First-principles data

According to harmonic transition-state theory on optB88-vdW//rev-vdW-DF2, the reaction MoHCp(CO)3* → MoH(CO)3* + (Cp)* on Mo(110) precovered with 9.1 NH per nm² (1.75 nm² cell) (remark: the same calculation in rev-vdW-DF2 missed its lab check on clean surfaces' barriers; the layer has a lower arrangement that the search missed; the barrier may be far too high, as the path may not begin at the reactant's lowest pose; only an estimate, as no saddle converged; may be too fast, as any rise to the separated fragments isn't counted) has a log10 of the reaction probability per collision from the gas (300 °C, if the layer doesn't block it) of 0.0.